At the LAK level, Hf5CPN3 (Cm) (remark: doubtful: it includes the strain energy of another functional's geometry) shows a ΔE_mix vs. I4/m Hf5CN4 and I4/m Hf5CP4 of 171.2 meV/atom.